Computed values

Within r2SCAN+rVV10, a single Ru adatom on the Cu(111) surface whose outermost layer is one-quarter Sn (remark: this method missed its lab check on metal adatoms; functionals disagree on its spin; the added element's arrangement is assumed) is found to have an adsorption energy relative to the free atom (negative = bound) of -3.911 eV. Within r2SCAN+rVV10, a Ru adatom on Co(101̄0) (remark: this method missed its lab check on metal adatoms) is found to have an adsorption energy relative to the free atom (negative = bound) of -5.481 eV.